According to LDA, the (001) surface of Ca2MgO3 [Immm] (9.8 Å film) (remark: doubtful: it includes the strain energy of another functional's geometry) has a surface formation energy of 1.65 J/m2.
At the MACE-MPA-0 (machine-learned potential) level, a (010) slab of Pd2Ca2Ge [C2/c] (11.2 Å thick film) shows a surface formation energy of 0.90 J/m2.
According to r2SCAN, a (101) slab of Ga2MoNb2 [P4/mbm] (10.9 Å thick film) has a surface formation energy of 2.46 J/m2.
According to MACE-MPA-0 (machine-learned potential), a (001) slab of PdScP [Pnma] (14.9 Å thick film) has a surface formation energy of 1.63 J/m2.
At the HSE06 level, a (010) slab of RbO2F2 [C2/m] (8.8 Å thick film) (remark: doubtful: it includes the strain energy of another functional's geometry) shows a surface formation energy of -0.12 J/m2.
At the PBEsol level, a (10-11) slab of Ga2InLa4 [R-3m] (4.5 Å thick film) shows a surface formation energy of 0.94 J/m2.
At the r2SCAN level, a (311) slab of WTa [Fd-3m] (5.8 Å thick film) shows a surface formation energy of 3.65 J/m2.
At the rMS-RPBEl level, a (010) slab of Fe11Si [Cmmm] (17.7 Å thick film) (remark: doubtful: it includes the strain energy of another functional's geometry) shows a surface formation energy of 2.72 J/m2.
At the HISS level, a (010) slab of V2TiC2 [Immm] (4.0 Å thick film) (remark: doubtful: it includes the strain energy of another functional's geometry) shows a surface formation energy of 2.55 J/m2.
According to mBEEF, the (100) surface of Mg2Pd [I4/mcm] (6.3 Å film) (remark: doubtful: it includes the strain energy of another functional's geometry) has a surface formation energy of 1.30 J/m2.
At the LDA level, a (100) slab of Pt2LaMg2 [I4/mmm] (6.1 Å thick film) (remark: doubtful: it includes the strain energy of another functional's geometry) shows a surface formation energy of 1.26 J/m2.
According to r²SCAN+SOC, the (100) surface of BaAuAl2Ge [I4mm] (6.6 Å film) has a surface formation energy of 0.92 J/m2.
According to r2SCAN, a (010) slab of In3BiSe6 [P2_1/m] (8.3 Å thick film) has a surface formation energy of 0.26 J/m2.
According to PBEsol, a (10-10) slab of SiO2 (silicon(IV) oxide) [R32] (4.6 Å thick film) has a surface formation energy of 1.10 J/m2. In the lab, SiO2 (quartz, P3121) shows a surface energy of 1.03 J/m² (single crystal, (10-10) face, fracture surface energy, may include dissipation, double cantilever beam cleavage).
According to BLYP+D3, a (10-10) slab of LuNa3Cl6 [R-3] (8.1 Å thick film) (remark: doubtful: it includes the strain energy of another functional's geometry) has a surface formation energy of 0.43 J/m2.
At the r²SCAN+rVV10 level, a (110) slab of RuBa2NaO6 [Fm-3m] (8.7 Å thick film) (remark: doubtful: it includes the strain energy of another functional's geometry) shows a surface formation energy of 0.90 J/m2.